DFT results

We ran r²SCAN shifted to the HSE06 gap on Tl2Rh2NpS6 in C2/m and found that its theoretical optical absorption onset relative to Eg is 0.30 eV, its threshold energy for direct absorption of 10 per micrometer is 1.94 eV, its direct absorption coefficient at 589 nm is 15 per μm and its ideal PCE at 0.5 μm absorber thickness (direct transitions only) is 23.2 %.

We ran r2SCAN on AgBi3O6 in P21/c and found that its theoretical direct gap Eg,dir with spin-orbit coupling included is 1.29 eV.

We ran r2SCAN on Fe2PdAl2B2 in Cmmm and found that its NN B–B separation is 1.75 Å, its minimum iron–boron bond distance d_min is 2.15 Å, its minimum aluminum–boron bond distance d_min is 2.26 Å and its minimum palladium–aluminum bond distance d_min is 2.62 Å.

When Ca2YVO6 in P21/c is calculated with r2SCAN, the bulk-to-shear modulus ratio is 1.99, the longitudinal sound velocity is 7.84 km/s, the S-wave velocity VS is 4.30 km/s, the mean sound speed is 4.79 km/s, the Debye characteristic temperature is 619 K and the minimum lattice contribution to the thermal conductivity is 1.7 W/m-K.

We ran r2SCAN on LaNiCuZn2 in Imm2 and found that its density of states at the Fermi level is 0.49 per eV per atom.

When Sr2Ag3Sn4Ge in P-4m2 is calculated with r2SCAN, the theoretical band gap is 0.00 eV.

When Mg2Pd4SnSb in R-3m is calculated with r2SCAN, the 11 component of the elastic stiffness tensor in Voigt notation is 186 GPa, the 12 component of the elastic stiffness tensor in Voigt notation is 94.5 GPa, the 13 component of the elastic stiffness tensor in Voigt notation is 79.0 GPa, the 33 component of the elastic stiffness tensor in Voigt notation is 196 GPa, the 44 component of the elastic stiffness tensor in Voigt notation is 30.6 GPa and the 14 component of the elastic stiffness tensor in Voigt notation is -21.5 GPa.

When Sr3Cu2Cd2As4 in P-3m1 is calculated with r2SCAN, the energy above the convex hull is 13 meV/atom, the cohesive energy is 3.30 eV atom⁻¹ and the D_calc is 5.79 g/cm3.

When Y8Te in P-62m is calculated with r2SCAN, the minimum yttrium–tellurium bond distance d_min is 3.15 Å and the NN Y–Y separation is 3.45 Å.

When Zn3Sb4O6F6 in I-43m is calculated with HSE06, the theoretical band gap is 4.56 eV.

When BaCo4Ge6 in I-42m is calculated with r2SCAN, the ħω_p is 2.32 eV, the root-mean-square Fermi velocity is 2.91 ×10⁵ m/s, the product of resistivity and mean free path is 27.9 ×10⁻¹⁶ Ω m², the lowest plasma frequency ωp is 1.40 eV, the ωp,max is 2.66 eV and the resistivity × MFP along the best axis is 21.7 ×10⁻¹⁶ Ω m².

When TiSnTe3 in Pnma is calculated with r²SCAN+rVV10, the density of states at the Fermi level is 0.11 per eV per atom.

We ran r2SCAN on Y4AsSe3 in Cmmm and found that its imaginary dielectric function ε2 (interband only) at 3 eV is 2.6 and its imaginary dielectric function ε2 (interband only) at 5 eV is 7.5.

When the 155Gd Mössbauer effect in RbGdCl4 in P2/c is calculated with r²SCAN+rVV10, the Gd Mössbauer isomer shift with respect to a source in SmPd3 is 0.53 mm/s, the electric quadrupole interaction parameter eQV_zz for gadolinium is 4.06 mm/s, the EFG Vzz (Gd) is 9.23 ×10²¹ V/m² and the gadolinium electric field gradient (EFG) asymmetry parameter is 0.87.

We ran r2SCAN on TiIrAl3 in Pm-3m (remark: With all its spins parallel, the crystal lies 34 meV per spin above this order in r2SCAN, which is far more than in the model. So its spins don't follow the model, and none of these values can be relied on) and found that its avg. spin mag. moment per Ti (own + induced) is 1.49 μ_B.

When Sc2MgIr4Ga in P4/mmm is calculated with r2SCAN, the imaginary dielectric function ε2 (interband only) at 0.5 eV is 9.5, the imaginary dielectric function ε2 (interband only) at 0.75 eV is 11, the imaginary dielectric function ε2 (interband only) at 1 eV is 16, the imaginary dielectric function ε2 (interband only) at 1.25 eV is 26, the imaginary dielectric function ε2 (interband only) at 1.5 eV is 32 and the imaginary dielectric function ε2 (interband only) at 2 eV is 23.

We ran r²SCAN+rVV10 on YbSc2Bi in Cmcm and found that its Fermi-level DOS projected onto Yb 5d orbitals (per eV per Yb atom) is 0.25, its Fermi-level DOS projected onto Yb 4f orbitals (per eV per Yb atom) is 0.89, its Fermi-level DOS projected onto Sc 3d orbitals (per eV per Sc atom) is 0.60, its Fermi-level DOS projected onto Bi 6s orbitals (per eV per Bi atom) is 0.004 and its Fermi-level DOS projected onto Bi 6p orbitals (per eV per Bi atom) is 0.081.

We ran r2SCAN on Pt2InS3 in P-3m1 and found that its electronic density of states N(EF) with SO coupling is 0.27 per eV per atom.

When CaAgAl3 in Cmcm is calculated with r2SCAN, the mean Bader effective charge QB of Ca is 1.39 e, the mean Bader effective charge QB of Ag is -2.02 e and the mean Bader effective charge QB of Al is 0.21 e.

When Fe6Pd12N in R-3m is calculated with r2SCAN, the cell volume per atom is 13.8 Å3/atom.

We ran r2SCAN on Sc5Co2Ni in I4/mcm and found that its Sc 3d orbital occupancy per atom is 1.9, its EF-referenced center of mass of the occupied Sc 3d partial DOS is -1.63 eV, its Co 3d orbital occupancy per atom is 8.0, its EF-referenced center of mass of the occupied Co 3d partial DOS is -1.86 eV, its Ni 3d orbital occupancy per atom is 8.9 and its EF-referenced center of mass of the occupied Ni 3d partial DOS is -2.02 eV.

When AlV2O4 in I41/amd is calculated with HSE06, the max. abs. magnetic moment per V atom (within atomic spheres) is 1.83 μ_B.

We ran HSE06 on Ba4CaTi5O15 in P4/mmm and found that its theoretical band gap is 3.20 eV.

We ran r2SCAN on Ag6InSb in Pmm2 and found that its EFG Vzz (In) is 1.13 ×10²¹ V/m², its indium electric field gradient (EFG) asymmetry parameter is 0.64, its In NQCC (absolute value) is 21.0 MHz, its highest nuclear quadrupole resonance frequency of indium is 3.39 MHz, its EFG Vzz (Sb) is -5.41 ×10²¹ V/m² and its antimony electric field gradient (EFG) asymmetry parameter is 0.04.